First-principles data

Task: estimate the r2SCAN+rVV10 result for the cubic Ir2 Li1 V1 (210) surface (Fm-3m).
Answer: work function 3.85 eV